Calculated properties

Within PBEsol ΔSCF on r²SCAN+rVV10 geometries, a surface Ru atom (bonded to 6 Al and 4 Ru, and to C and O of the adsorbate; 0.1 Å above the adsorbate-free surface's top heavy atom) beside intact adsorbed HCHO on RuAl(110) (clean surface) (adsorbed at a surface density of 1.00 × 10¹⁴ per cm²) (remark: its lab check passed, but had no case like this) is found to have a core-level Ru 3d5/2 binding-energy shift (relative to the substrate's own line) of 0.30 eV.